{"formula": "α-cristobalite SiO2(101) slab bearing 4.9 single silanols (≡Si-OH) per square nanometer of surface", "case": "band of the bend of OH bonded to Si (mixed with the symmetric Si-O stretch of OH bonded to Si; the 6th highest in wavenumber of 6 such; one mode per cell) at the reacting site before the step Si-O-H* + HfCl4 → Si-O-HfCl3* + HCl (earlier: SiCl4 binds at O-H and loses Cl as HCl, then H2O replaces the grafted group's Cl with OH, releasing HCl (three times)), 1.6 nm² cell", "xc": "rev-vdW-DF2", "remark": "such values missed their lab check in r2SCAN+rVV10", "harmonic frequency [cm-1]": 783}